We ran DFT-PBEsol on 1T-PdSe2 in P-3m1 and found that its density of states within about 0.2 eV of the Fermi level is 0.410 states/eV per atom and its mean Fermi velocity is 5.730 10⁵ m/s.
We ran rev-vdW-DF2 on Mo3WO12 in Cm (+3% biaxial strain in the (001) plane, other dimensions held) (remark: doubtful) and found that its hole mass (harmonic mean over directions) is 1.937 m_e.
When BeZn3S4 in P-43m is calculated with GLLB-SC, the hole mass (harmonic mean over directions) is 0.505 m_e.
We ran DFT-PBEsol on Zn4MnSe4Te in I-4 and found that its formation energy is -0.52 eV per atom.
When Pt12Ni2Ru in I4/m is calculated with SevenNet-0 (machine-learned potential), the lowest optical phonon at the zone centre (negative if imaginary) is 56.30 cm⁻¹.
When CrRh2Sn in Fm-3m is calculated with DFT-HSE06, the density of states within about 0.2 eV of the Fermi level is 0.340 states/eV per atom, the spin polarisation near the Fermi level is 71.83 % and the largest spin moment on one atom is 3.562 μB.
When CaCoRuGe2 in I-4m2 (+2.4% uniaxial strain parallel to [001]) is calculated with DFT-r2SCAN, the mean transverse strain is -0.634 %.
We ran DFT-HSE06 on BaGa2B2S7 in R32 and found that its density is 2.566 g/cm³, its mean distance to the nearest neighbour is 2.008 Å, its lattice constant a is 6.032 Å, its lattice constant c is 32.21 Å and its mean distance from the S site to its first shell of neighbours is 1.897 Å.